Computed values

At the LAK on r²SCAN geometries level, an O atom (bonded to 3 Ga; 3.42 Å from the defect) at interstitial H (charge +1; as a hydroxyl; nearest metals Ga at 2.4 Å, Ga at 2.4 Å, Ga at 2.8 Å, Zn at 2.9 Å and Ga at 3.0 Å) in amorphous In-Ga-Zn oxide (In:Ga:Zn = 1:4:1) (remark: such values missed their lab check; a learned potential made the glass) shows a C_Q(¹⁷O) of -3.86 MHz.